formula & theory & free energy of segregation to grain boundaries [eV] & segregation energy at the deepest site [eV] & volume added per dissolved atom [Å³] \\
\hline
Cd in Ni at 600 K & r2SCAN meta-GGA & -0.760 & -1.06 & 8.14 \\
Hf impurity in Cu at T = 600 K & r2SCAN meta-GGA & -0.857 & -1.05 & 10.8 \\
Mo impurity in Cu at T = 600 K & r2SCAN meta-GGA & -0.444 & -0.563 & 5.63 \\
In in Al at 600 K & r2SCAN meta-GGA & -0.479 & -0.772 & 9.99 \\
S in Cu at 450 K & r2SCAN meta-GGA & -0.993 & -1.27 & 3.91 \\
Cd impurity in Cu at T = 700 K & r2SCAN meta-GGA & -0.491 & -0.812 & 8.48 \\
Tl impurity in Al at T = 500 K & r2SCAN meta-GGA & -0.781 & -1.06 & 13.0 \\
Ni impurity in Cu at T = 700 K & r2SCAN meta-GGA & -0.050 & -0.027 & -1.34 \\